First-principles data

formula  space group  case  method  remark  r2SCAN final-state (FS) energy of H₂S split into neighbouring adsorbates [eV]
BaPdSi  P213  (110) surface  r2SCAN meta-GGA  on (110), S next to Ba and Si, H to Ba and Pd  -1.97
(101)-oriented tetragonal MnNi₄Zn₃ surface  I4/mmm  -  r2SCAN meta-GGA  on the MnNi2Zn side of (101), S next to Mn and Ni, H to Mn, Ni and Zn  -1.28
(112̄1)-oriented hexagonal CaPdPb surface  P6̄2m  -  r2SCAN meta-GGA  on the PdPb side of (11−21), S next to Ca, H to Ca and Pd  -1.52
(101)-oriented orthorhombic YPdSn surface  Pnma  -  r2SCAN meta-GGA  on (101), S next to Y, H to Pd and Y  -1.83
(100)-oriented orthorhombic SrPd₂Zn₃ surface  Cmcm  -  r2SCAN meta-GGA  on (100), S next to Sr and Zn, H to Zn  -2.07
Zr6PtBi2  P-62m  (10-10) surface  r2SCAN meta-GGA  on (10−10), next to Zr  -4.54
(100)-oriented orthorhombic SrPd₂Ga₃ surface  Cmcm  -  r2SCAN meta-GGA  on the SrGa side of (100), S next to Sr, H to Ga and Sr  -1.90
CePdBi  F-43m  (100) surface  r2SCAN meta-GGA  on (100), next to Ce and Pd  -0.95